Calculated properties

[ωB97M-V/SMD//B3LYP-D4] cleavage of the Si–O bond by aqueous NH2O⁻ in the Si(OH)2F-OSi(OH)3 cluster model of SiO2, 3 further explicit waters, etchant at 1 mol/L, associative path (remark: this method missed its lab check): relative Gibbs energy of the pre-reactive complex (25 °C, separated reactants as zero) = -42.5 kJ mol⁻¹, G(TS1) − G(separated reactants) for Si–O bond formation with H transfer at 25 °C = -19.9 kJ mol⁻¹, ΔGIM relative to the sum of the isolated reactants (adduct intermediate, T = 25 °C) = -44.3 kJ mol⁻¹, relative free energy of TS2 at 25 °C (Si-O cleavage, separated reactants taken as zero) = 11.0 kJ mol⁻¹, Gibbs energy ΔG of the post-reactive complex relative to the reactants at infinite separation (25 °C) = -23.7 kJ mol⁻¹
[PBE0-D3(BJ)/SMD//B3LYP-D4] aqueous hydrolysis of the Si-N bond of Si(OSiH3)2(OH)-NHSiH3 (SiON cluster model) assisted by H3PO4, 3 further explicit waters, etchant at 1 mol/L, associative path (remark: this method missed its lab check): relative Gibbs energy of the pre-reactive complex (25 °C, separated reactants as zero) = 29.7 kJ mol⁻¹, Gibbs energy of activation Δ‡G for TS1 measured from the isolated reactants (formation of the Si-O bond, 25 °C) = 60.9 kJ mol⁻¹, G(first intermediate, adduct) − G(separated reactants) at 25 °C = 35.3 kJ mol⁻¹, Gibbs energy ΔG of the 2nd intermediate (addition complex) relative to the infinitely separated reactants at 25 °C = 31.3 kJ mol⁻¹, Gibbs energy ΔG of the post-reactive complex relative to the reactants at infinite separation (25 °C) = -29.3 kJ mol⁻¹